At the DFT-r2SCAN level, Ca2Ga3Si (space group Pmm2) shows a wavelength (dip in reflectance) of 410 nm and a reflectance (dip in reflectance) of 40 %. At the DFT-r2SCAN level, rhombohedral AlCaPdZn (space group R3m, rhombohedral) shows a wavelength (dip in reflectance) of 480 nm and a reflectance (dip in reflectance) of 45 %. According to r2SCAN+rVV10, monoclinic Cs2FHg (space group C2/m, monoclinic) has a wavelength (dip in reflectance) of 430 nm and a reflectance (dip in reflectance) of 7 %. According to r2SCAN+rVV10, monoclinic BiLa4PSb2 (space group P2/m, monoclinic) has a wavelength (dip in reflectance) of 580 nm and a reflectance (dip in reflectance) of 32 %. According to DFT-r2SCAN, orthorhombic CuNi2Ti (space group Pmmn, orthorhombic) has a wavelength (dip in reflectance) of 470 nm and a reflectance (dip in reflectance) of 54 %. At the DFT-r2SCAN level, orthorhombic Ge4Li9 (space group Cmcm, orthorhombic) shows a wavelength (dip in reflectance) of 530 nm and a reflectance (dip in reflectance) of 26 %. According to DFT-r2SCAN, monoclinic Ni2Sn4Sr3 (space group C2/m, monoclinic) has a wavelength (dip in reflectance) of 520 nm and a reflectance (dip in reflectance) of 42 %. According to DFT-r2SCAN, orthorhombic In2Mg3Rh (space group Cmmm, orthorhombic) has a wavelength (dip in reflectance) of 480 nm and a reflectance (dip in reflectance) of 63 %.